Q: What does rev-vdW-DF2 give for the band of the rock of CH3 bonded to C (mixed with the C-C stretch of CH3 bonded to C; 2 modes per cell) at the reacting site before the step O-Ru(EtCp)* + N2H4 → O-Ru(NHNH2)* + EtCpH (earlier: Ru(EtCp)(dmpd) binds at O-H and loses dmpd as Hdmpd; dmpd = 2,4-dimethylpentadienyl) on α-cristobalite SiO2(101) surface with 4.9 single silanol groups per nm² (1.6 nm² cell) (remark: such values missed their lab check in r2SCAN+rVV10)?
A: The harmonic band position averaged over modes with intensities as weights is 1058 cm^-1.

Task: estimate the DFT (PBEsol) result for the band of the rock of CH3 bonded to C (mixed with the twist of CH2 bonded to C and Zn; wag of CH2 bonded to C and Zn; the lower in wavenumber of 2 such; 2 modes per cell) at the reacting site after the step O-SiMe3* + ZnEt2 → O-ZnEt* + SiMe3Et (earlier: SiMe3(NMe2) binds at O-H and loses NMe2 as HNMe2) on hydroxylated α-Al2O3(0001) slab bearing 15.3 bridging OH per square nanometer of surface (1.4 nm² cell) (remark: such values missed their lab check in r2SCAN+rVV10; another conformer than in r2SCAN+rVV10; the product may have lower forms).
Answer: harmonic band position averaged over modes with intensities as weights 905 cm^-1